Q: What does r²SCAN give for interstitial Si in MgZn7Se8 (F-43m) (an ordered alloy) (remark: the guest may have taken a host atom's site)?
A: The r_min(Si–Se), charge state q = +4 is 2.30 angstrom.

Q: What does r²SCAN give for interstitial silicon (Si(i)) in MgZn3Se4 (P-43m, cubic) (alloy with an ordered atomic arrangement)?
A: The r_min(Si–Se), charge state q = +2 is 2.50 angstrom, the r_min(Si–Se), charge state q = +1 is 2.37 angstrom, the r_min(Si–Zn), charge state q = 0 is 2.26 angstrom and the r_min(Si–Se), charge state q = -1 is 2.27 angstrom.